{"compound": "C2H6* → 2 CH3* on Si-terminated NbSi2(10-12)", "method": "harmonic transition-state theory on RPBE//rev-vdW-DF2", "log10 of the reverse rate constant in s⁻¹ at 300 °C, per site at unit coverages": -9.3, "log10 of the reaction probability per incident gas molecule at 300 °C": -23.7}
{"compound": "cyclo[CH2CH2CH2CH2CH2](ads) → cyclo[CH2CH2CH2CH2CH](ads) + H(ads) on the Al-terminated (001) surface of θ-CuAl2", "method": "harmonic transition-state theory on RPBE//rev-vdW-DF2", "log10 of the reverse rate constant in s⁻¹ at 300 °C, per site at unit coverages": 3.5, "log10 of the reaction probability per incident gas molecule at 300 °C": -17.1}
{"compound": "dissociation of adsorbed H2 into 2 H adatoms on Ru(0001) at a Cp coverage of 1.3 nm⁻²", "system": "1.59 nm² of surface per periodic cell", "method": "harmonic transition-state theory on r²SCAN+rVV10//rev-vdW-DF2", "remark": "the same calculation in rev-vdW-DF2 missed its lab check on clean surfaces' barriers", "log10 of the reverse rate constant in s⁻¹ at 300 °C, per site at unit coverages": 6.8, "log10 of the unblocked reaction probability per gas-surface encounter at 300 °C (no blocking by the layer)": 0.0}
{"compound": "SiH3Cl_ads → SiH2Cl_ads + H_ads on silicon-terminated CoSi2(111)", "method": "harmonic transition-state theory on RPBE//rev-vdW-DF2", "remark": "DFT didn't follow the whole path", "log10 of the reverse rate constant in s⁻¹ at 300 °C, per site at unit coverages": 3.3, "log10 of the reaction probability per incident gas molecule at 300 °C": -7.1}
{"compound": "reaction SiH4* → SiH3* + H* on Ni-terminated δ-Ni2Si(100) (axes b < a < c) precovered with 1.9 (EtCp) per nm²", "system": "1.57 nm² of surface per periodic cell", "method": "harmonic transition-state theory on rev-vdW-DF2", "remark": "this method missed its lab check on clean surfaces' barriers", "log10 of the reverse rate constant in s⁻¹ at 300 °C, per site at unit coverages": 13.1, "log10 of the unblocked reaction probability per gas-surface encounter at 300 °C (no blocking by the layer)": 0.0}
{"compound": "the reaction Ir(C2H5)Cl2* → IrCl2* + C2H5* on Ir(111)", "method": "harmonic transition-state theory on r²SCAN+rVV10//rev-vdW-DF2", "remark": "the same calculation in rev-vdW-DF2 missed its lab check on barriers; a bond is so stretched that an adsorbate may be little more than its pieces; only an estimate, as no saddle converged", "log10 of the reverse rate constant in s⁻¹ at 300 °C, per site at unit coverages": 6.6}
{"compound": "the reaction RhCl3* + Al* → RhCl2* + AlCl* on Al/Rh-terminated RhAl(110)", "method": "harmonic transition-state theory on RPBE//rev-vdW-DF2", "remark": "no saddle was found on the path", "log10 of the reverse rate constant in s⁻¹ at 300 °C, per site at unit coverages": -5.8}
{"compound": "the reaction Al(Me-amd)(C2H5)2* → Al(Me-amd)(C2H5)* + C2H5* on Al/Co-terminated CoAl(110)", "system": "Me-amd: N,N'-dimethylacetamidinate", "method": "harmonic transition-state theory on RPBE//rev-vdW-DF2", "log10 of the reverse rate constant in s⁻¹ at 300 °C, per site at unit coverages": 0.1, "log10 of the reaction probability per incident gas molecule at 300 °C": -17.7}
{"compound": "Mo(NH2)I3* decomposition to Mo(NH2)I2* + I* over Mo/N-terminated β-Mo2N(001)", "method": "harmonic transition-state theory on rev-vdW-DF2", "remark": "this method missed its lab check on barriers; the program warned about an electronic state; further bonds break past the saddle", "log10 of the reverse rate constant in s⁻¹ at 300 °C, per site at unit coverages": 6.6}
{"compound": "reaction W((CH3)3CN)(N(CH3)2)* → W((CH3)3CN)* + N(CH3)2* on W(110)", "method": "harmonic transition-state theory on optB88-vdW//rev-vdW-DF2", "remark": "the same calculation in rev-vdW-DF2 missed its lab check on barriers; a bond is so stretched that an adsorbate may be little more than its pieces; a ligand is bound by another atom than usual", "log10 of the reverse rate constant in s⁻¹ at 300 °C, per site at unit coverages": 5.0}
{"compound": "Al(CH3)3Cl(a) + MoOCl2(a) → Al(CH3)2Cl(a) + MoO(CH3)Cl2(a) on a Mo(110) surface", "method": "harmonic transition-state theory on RPBE//rev-vdW-DF2", "remark": "a bond is so stretched that an adsorbate may be little more than its pieces; close to its periodic image, so may depend on the cell's size; a lower path, on which other bonds change too, may exist; only an estimate, as no saddle converged", "log10 of the reverse rate constant in s⁻¹ at 300 °C, per site at unit coverages": -0.7}
{"compound": "SiI3OC(CH3)(CHC(CH3)(O))(a) fragmentation to acac(a) + SiI3(a) on (011)-oriented PtSi with a terminating layer of Si (axes chosen so that b < a < c)", "system": "acac: acetylacetonate", "method": "harmonic transition-state theory on RPBE//rev-vdW-DF2", "remark": "a pose with a barely broken bond is lower; only an estimate, as no saddle converged", "log10 of the reverse rate constant in s⁻¹ at 300 °C, per site at unit coverages": -1.6}
{"compound": "Ti(CH3)I3(a) + H(a) → TiI3(a) + CH4(a) on Al3Ti(110) (Al-terminated)", "method": "harmonic transition-state theory on r²SCAN+rVV10//rev-vdW-DF2", "remark": "the same calculation in rev-vdW-DF2 missed its lab check on barriers; a lower path, on which other bonds change too, may exist", "log10 of the reverse rate constant in s⁻¹ at 300 °C, per site at unit coverages": -3.0}
{"compound": "the reaction OH* → H* + O* on Al-terminated Al3Ta(110)", "method": "harmonic transition-state theory on rev-vdW-DF2", "remark": "this method missed its lab check on barriers; a lower minimum than the products' lies just after the saddle", "log10 of the reverse rate constant in s⁻¹ at 300 °C, per site at unit coverages": 4.9}
{"compound": "dissociation of SiI2N(C(CH3)(NCH(CH3)2))(CH(CH3)2)* into SiIN(C(CH3)(NCH(CH3)2))(CH(CH3)2)* and I* on Ni/Si-terminated NiSi(111)", "method": "harmonic transition-state theory on optB88-vdW//rev-vdW-DF2", "remark": "the same calculation in rev-vdW-DF2 missed its lab check on barriers; the surface itself rearranges; the saddle has no imaginary mode on a rigid slab; close to its periodic image, so may depend on the cell's size", "log10 of the reverse rate constant in s⁻¹ at 300 °C, per site at unit coverages": 7.2}
{"compound": "SiCl3N(C(CH3)(NCH3))(CH3)* → Me-amd* + SiCl3* on the Co/Si-terminated CoSi(100) surface", "system": "Me-amd: N,N'-dimethylacetamidinate", "method": "harmonic transition-state theory on RPBE//rev-vdW-DF2", "remark": "DFT didn't follow the whole path", "log10 of the reverse rate constant in s⁻¹ at 300 °C, per site at unit coverages": -8.1, "log10 of the reaction probability per incident gas molecule at 300 °C": -16.7}
{"compound": "RhH(PF3)3(ads) → Rh(PF3)3(ads) + H(ads) on the Rh(111) surface", "method": "harmonic transition-state theory on rev-vdW-DF2", "remark": "this method missed its lab check on barriers; a bond is so stretched that an adsorbate may be little more than its pieces", "log10 of the reverse rate constant in s⁻¹ at 300 °C, per site at unit coverages": 10.2}
{"compound": "SiICH3* dissociation to SiCH3* + I* over the hexagonal MoSi2(10-11) surface with Si termination", "method": "harmonic transition-state theory on r²SCAN+rVV10//rev-vdW-DF2", "remark": "the same calculation in rev-vdW-DF2 missed its lab check on barriers; the surface itself rearranges", "log10 of the reverse rate constant in s⁻¹ at 300 °C, per site at unit coverages": 3.8}
{"compound": "reaction CN* → C* + N* on Si-terminated NiSi2(111)", "method": "harmonic transition-state theory on r²SCAN+rVV10//rev-vdW-DF2", "remark": "the same calculation in rev-vdW-DF2 missed its lab check on barriers; the surface itself rearranges; a lower minimum than the products' lies just after the saddle; a much lower path may exist", "log10 of the reverse rate constant in s⁻¹ at 300 °C, per site at unit coverages": 7.7}
{"compound": "reaction RuCp2* → Ru(cyclo[CCHCHCHCH])(Cp)* + H* on Al-terminated RuAl(100)", "method": "harmonic transition-state theory on RPBE//rev-vdW-DF2", "remark": "the barrier may be too low, as DFT didn't follow the whole path", "log10 of the reverse rate constant in s⁻¹ at 300 °C, per site at unit coverages": -6.0, "log10 of the reaction probability per incident gas molecule at 300 °C": -15.6}
{"compound": "CHNH* → HCN* + H* on the Si/Ti-terminated C54-TiSi2(131) surface (lattice parameters a < b < c)", "method": "harmonic transition-state theory on RPBE//rev-vdW-DF2", "remark": "the surface itself rearranges", "log10 of the reverse rate constant in s⁻¹ at 300 °C, per site at unit coverages": 7.6}
{"compound": "Langmuir–Hinshelwood reaction of Ta(CH3)2(NH)Cl2* with H* yielding Ta(CH3)(NH)Cl2* and CH4* on N-terminated epsilon-TaN(10-11)", "method": "harmonic transition-state theory on rev-vdW-DF2", "remark": "this method missed its lab check on barriers; a lower path, on which other bonds change too, may exist; a reactant or product has no intact minimum", "log10 of the reverse rate constant in s⁻¹ at 300 °C, per site at unit coverages": -8.7}
{"compound": "the reaction Al(CH3)2Cl* + Ti(CH3)Cl3* → Al(CH3)2Cl2* + Ti(CH3)Cl2* on Al-terminated γ-TiAl(110)", "method": "harmonic transition-state theory on RPBE//rev-vdW-DF2", "remark": "may include the slab's own magnetism; the saddle is only one stage's, and another may be higher; DFT didn't follow the whole path", "log10 of the reverse rate constant in s⁻¹ at 300 °C, per site at unit coverages": 7.5}
{"compound": "splitting of chemisorbed SiHBr into adsorbed SiBr and a hydrogen adatom on Si-terminated WSi2(112) with the tetragonal structure", "method": "harmonic transition-state theory on r²SCAN+rVV10//rev-vdW-DF2", "remark": "the same calculation in rev-vdW-DF2 missed its lab check on barriers; the barrier may be too low, as DFT didn't follow the whole path", "log10 of the reverse rate constant in s⁻¹ at 300 °C, per site at unit coverages": 5.6}
{"compound": "reaction Ni(CH2CHCH2)(Cp)* → Ni(CH2CHCH2)* + (Cp)* on Al/Ni-terminated NiAl(110) precovered with 12.8 Al per nm²", "system": "0.94 nm² of surface per periodic cell", "method": "harmonic transition-state theory on optB88-vdW//rev-vdW-DF2", "remark": "the same calculation in rev-vdW-DF2 missed its lab check on clean surfaces' barriers; the surface itself rearranges; DFT didn't follow the whole path", "log10 of the reverse rate constant in s⁻¹ at 300 °C, per site at unit coverages": -11.2}
{"compound": "reaction Ti(NH3)CpCl2* → Ti(HCl)(NH2)CpCl* on N/Ti-terminated TiN(100)", "method": "harmonic transition-state theory on optB88-vdW//rev-vdW-DF2", "remark": "the same calculation in rev-vdW-DF2 missed its lab check on barriers; close to its periodic image, so may depend on the cell's size; only an estimate, as no saddle converged", "log10 of the reverse rate constant in s⁻¹ at 300 °C": 1.5}